DFT results

Crystal & Space group & System & experiment & Method & Remark & Conduction band minimum below the vacuum level [eV] \\
\hline
Janus SnSSe & P3m1 & sheet, 4 layers & - & revTPSS & doubtful & 5.06 \\
lanthanum copper oxyselenide (LaCuOSe) & P4/nmm, #129 & (100)-oriented surface, 8.0 Å thin film & - & RPBE & - & 1.80 \\
(110)-oriented SrCaTe$_{2}$ surface & P4/mmm, #123 & 12.9 Å thin film & - & HSE06@PBE & - & 2.36 \\
zinc telluride (ZnTe) & - & (10-10) film, ca. 11 Å thick, outermost tellurium exchanged for selenium & - & GGA-PBE & - & 3.79 \\
(100)-oriented InAlO$_{3}$ surface & C2/m, #12 & 12.8 Å thin film & - & r²SCAN & - & 3.96 \\
(11-20)-oriented Cu$_{2}$InAlO$_{4}$ surface & P-3m1, #164 & 6.1 Å thin film & - & GGA-PBEsol & - & 4.24 \\
chromium(III) bromide (CrBr$_{3}$) & - & sheet & - & HSE & - & 4.59 \\
GdVO4 & I41/amd & (110) surface, 10.3 Å film & - & GGA-PBE & - & 4.74 \\
(0001)-oriented rhombohedral indium(III) oxide surface & - & 7.3 Å thin film & In2O3 (Ia-3): electron affinity = 4.5 eV & HSE06@PBE & - & 4.90 \\
sinoite (disilicon dinitride oxide) & - & (010)-oriented surface, 11.1 Å thin film & - & r²SCAN+D4 & - & 3.10 \\
(11-20)-oriented SrPbCl$_{4}$ surface & R-3m, #166 & 5.0 Å thin film & - & PBE0@PBE & - & 2.28 \\
zinc silicon nitride (ZnSiN$_{2}$) & R3m, #160 & (11-20)-oriented surface, 4.6 Å thin film & - & DFT-LDA & - & 4.65 \\
WMoSe$_{4}$ & Cm, #8 & sheet, 2 ML & - & rev-vdW-DF2 & doubtful & 4.11 \\
GeSSe & P3m1, #156 & sheet, 1L & - & PBE+D3(BJ) & doubtful & 5.86 \\
(010)-oriented GeSiO$_{4}$ surface & Pc, #7 & 15.3 Å thin film & - & PBE+D3 & - & 5.23 \\
LuF3 & P-3m1 & (10-10) surface, 13.4 Å film & - & LAK & - & 2.08 \\